First-principles data

CaSnF4 in P21; DFT (PBE) (remark: doubtful); average distance from each atom to its closest neighbor: 2.249 Å
HgZnI4, sheet; DFT (PBEsol); average distance from each atom to its closest neighbor: 2.850 Å; geometric thickness (center to center of the outermost atoms): 3.378 Å; a-axis length: 4.134 Å; length of lattice vector b: 7.189 Å; average distance from the I site to its 3 nearest neighbors: 2.915 Å
PtS4Ta, two-dimensional crystal, +3% in-plane biaxial strain; DFT (PBE); average distance from each atom to its closest neighbor: 2.452 Å; geometric thickness (center to center of the outermost atoms): 2.711 Å; shortest S–neighbor distance in the first coordination shell: 2.447 Å; distance from S to its farthest first-shell neighbor: 2.513 Å
beta-Ge3N4 in P63/m, -2.25% uniaxial strain along [1-100], other dimensions held; DFT (PBEsol); average distance from each atom to its closest neighbor: 1.822 Å; shortest N–neighbor distance in the first coordination shell: 1.817 Å; distance from N to its farthest first-shell neighbor: 1.837 Å
HfO4W in P-4m2, tetragonal, with the lattice vectors of HfZrO4; DFT (PBE); average distance from each atom to its closest neighbor: 2.062 Å; average distance from the W site to its 4 nearest neighbors: 2.046 Å
AsO4Ta in Cmmm, orthorhombic, with the lattice vectors of SbTaO4; DFT (PBEsol); average distance from each atom to its closest neighbor: 2.058 Å; average distance from the As site to its 6 nearest neighbors: 2.225 Å
HfO9Sr3Zr2 in P4/mmm, tetragonal, with the lattice vectors of Sr3HfTi2O9; DFT (PBE); average distance from each atom to its closest neighbor: 2.169 Å; average distance from the Zr site to its 6 nearest neighbors: 2.009 Å
F6KNaZn2 in Fm-3m, cubic, +3% uniaxial deformation along [001], cell otherwise fixed; DFT (PBE); average distance from each atom to its closest neighbor: 2.230 Å; shortest K–neighbor distance in the first coordination shell: 2.897 Å; distance from K to its farthest first-shell neighbor: 2.940 Å
S3SeSn4 in Cmmm, orthorhombic, with the lattice vectors of Pb4S3Se; DFT (PBEsol); average distance from each atom to its closest neighbor: 2.957 Å; average distance from the Sn site to its 6 nearest neighbors: 2.976 Å
AlAs2CuP2 in C2, monoclinic, -1.5% biaxial strain in (001), no Poisson relaxation; DFT (PBEsol); average distance from each atom to its closest neighbor: 2.315 Å; shortest As–neighbor distance in the first coordination shell: 2.326 Å; distance from As to its farthest first-shell neighbor: 2.516 Å
AlIn2N4Sc in Cm, monoclinic, +2% uniaxial deformation along [100], cell otherwise fixed; r2SCAN meta-GGA; average distance from each atom to its closest neighbor: 2.024 Å; shortest Sc–neighbor distance in the first coordination shell: 2.063 Å; distance from Sc to its farthest first-shell neighbor: 2.182 Å
HfO8SiZr2 in R-3m, rhombohedral, with the lattice vectors of HfZr2TiO8; DFT (PBEsol); average distance from each atom to its closest neighbor: 2.068 Å; average distance from the Si site to its 8 nearest neighbors: 2.034 Å
Ir2NiPtSi4 in Pm, monoclinic, with the lattice vectors of Co2PtNiSi4; DFT (PBE); average distance from each atom to its closest neighbor: 2.323 Å; mean first-shell distance ⟨R⟩ for the Ir site: 2.483 Å
HfPtS2Se2, two-dimensional crystal, +3.2% in-plane biaxial strain; r2SCAN meta-GGA; average distance from each atom to its closest neighbor: 2.496 Å; geometric thickness (center to center of the outermost atoms): 2.992 Å; shortest Pt–neighbor distance in the first coordination shell: 2.445 Å; distance from Pt to its farthest first-shell neighbor: 2.543 Å
CaHf2Pb2 in P4/nmm, tetragonal, with the lattice vectors of CaTi2Pb2; DFT (PBEsol); average distance from each atom to its closest neighbor: 2.896 Å; mean first-shell distance ⟨R⟩ for the Hf site: 2.950 Å
zinc-blende BP in F-43m, +2.4% biaxial strain in the (110) plane, other dimensions held; DFT (PBEsol); average distance from each atom to its closest neighbor: 1.978 Å; shortest B–neighbor distance in the first coordination shell: 1.978 Å; distance from B to its farthest first-shell neighbor: 2.000 Å
AlIr in R-3m, on the lattice of AlCu; r2SCAN meta-GGA; average distance from each atom to its closest neighbor: 2.586 Å; average distance from the Ir site to its 12 nearest neighbors: 2.664 Å
Mg2SnSiO6 in R3, +2.25% biaxial strain in the (10-10) plane, other dimensions held; DFT (PBE); average distance from each atom to its closest neighbor: 1.914 Å; shortest Mg–neighbor distance in the first coordination shell: 2.038 Å; distance from Mg to its farthest first-shell neighbor: 2.366 Å
C15 V2Zr, +1% biaxial strain in (110), no Poisson relaxation; DFT (PBEsol); average distance from each atom to its closest neighbor: 2.721 Å; shortest V–neighbor distance in the first coordination shell: 2.565 Å; distance from V to its farthest first-shell neighbor: 2.590 Å
Al6MoO12 in R-3, rhombohedral, sheared by +3.38% between the [11-20] and [1-100] axes; r2SCAN meta-GGA; average distance from each atom to its closest neighbor: 1.863 Å; shortest O–neighbor distance in the first coordination shell: 1.820 Å; distance from O to its farthest first-shell neighbor: 2.040 Å
Tl2TiF6 in P-3m1, on the lattice of Cs2TiF6; r2SCAN meta-GGA; average distance from each atom to its closest neighbor: 2.166 Å; average distance from the Tl site to its 12 nearest neighbors: 3.168 Å
cubic Ba2BiO6Ta in Fm-3m, cubic, +1.5% uniaxial deformation along [001], cell otherwise fixed; DFT (PBE); average distance from each atom to its closest neighbor: 2.254 Å; shortest Bi–neighbor distance in the first coordination shell: 2.335 Å; distance from Bi to its farthest first-shell neighbor: 2.380 Å
Mg2SSe in P-4m2, +3.6% biaxial strain in the (001) plane, other dimensions held; DFT (PBE); average distance from each atom to its closest neighbor: 2.569 Å; shortest Se–neighbor distance in the first coordination shell: 2.635 Å; distance from Se to its farthest first-shell neighbor: 2.635 Å
KLaO6Ti2 in Amm2, orthorhombic, +3% uniaxial deformation along [100], cell otherwise fixed; DFT (PBEsol); average distance from each atom to its closest neighbor: 2.094 Å; shortest Ti–neighbor distance in the first coordination shell: 1.923 Å; distance from Ti to its farthest first-shell neighbor: 2.073 Å
GaInO3 in R32, rhombohedral, -1.5% biaxial strain in (11-20), no Poisson relaxation; DFT (PBE); average distance from each atom to its closest neighbor: 2.032 Å; shortest Ga–neighbor distance in the first coordination shell: 1.976 Å; distance from Ga to its farthest first-shell neighbor: 2.088 Å
SSeSn, two-dimensional crystal; DFT (PBEsol); average distance from each atom to its closest neighbor: 2.661 Å; geometric thickness (center to center of the outermost atoms): 3.311 Å; a-axis length: 3.644 Å; average distance from the Sn site to its 6 nearest neighbors: 2.678 Å
BHf4NS2 in P-3m1, trigonal, with the lattice vectors of Ti4BNS2; DFT (PBEsol); average distance from each atom to its closest neighbor: 2.247 Å
rutile GeO2 in P42/mnm, +2% biaxial strain in the (001) plane, other dimensions held; DFT (PBEsol); average distance from each atom to its closest neighbor: 1.899 Å; shortest O–neighbor distance in the first coordination shell: 1.899 Å; distance from O to its farthest first-shell neighbor: 1.969 Å
HfO6SnSr2 in I4/m, tetragonal, with the lattice vectors of Sr2SnRuO6; DFT (PBEsol); average distance from each atom to its closest neighbor: 2.120 Å; average distance from the Hf site to its 6 nearest neighbors: 2.035 Å
HfZrO4 in Pban, +2% biaxial strain in the (100) plane, other dimensions held; DFT (PBE); average distance from each atom to its closest neighbor: 2.076 Å; shortest Zr–neighbor distance in the first coordination shell: 2.081 Å; distance from Zr to its farthest first-shell neighbor: 2.081 Å
ReS2Se2V in P3m1, trigonal, with the lattice vectors of TaReS2Se2; PBE+D3(BJ); average distance from each atom to its closest neighbor: 2.425 Å; average distance from the V site to its 6 nearest neighbors: 2.436 Å
Cd5Hg3S7Se in R3m, rhombohedral, +4.5% uniaxial deformation along [0001], cell otherwise fixed; DFT (PBE); average distance from each atom to its closest neighbor: 2.624 Å; shortest S–neighbor distance in the first coordination shell: 2.610 Å; distance from S to its farthest first-shell neighbor: 2.661 Å